DFT results

When Li3In [I4/mmm, No. 139] is calculated with rSCAN, the mean density of states in a window of roughly ±0.2 eV centred on EF is 0.349 states/eV per atom and the Fermi-surface average of vF is 7.802 10⁵ m/s.

We ran PBEsol on AuInSn [Cm, No. 8] (+3% biaxial strain in the (001) plane) and found that its mean density of states in a window of roughly ±0.2 eV centred on EF is 0.336 states/eV per atom, its energy difference ΔE with respect to the unstrained lattice is 12.65 meV per atom and its average of the two in-plane principal stresses (tension taken as positive) is 2.707 GPa.

When ordered In0.75Ga0.25 [Cmmm, No. 65] (at 2 GPa) is calculated with PBEsol, the mean density of states in a window of roughly ±0.2 eV centred on EF is 0.425 states/eV per atom.

When NiSi2 [Fm-3m, No. 225] (+3% biaxial strain in the (110) plane, other dimensions held) is calculated with optB88-vdW, the mean density of states in a window of roughly ±0.2 eV centred on EF is 0.309 states/eV per atom and the Fermi-surface average of vF is 6.921 10⁵ m/s.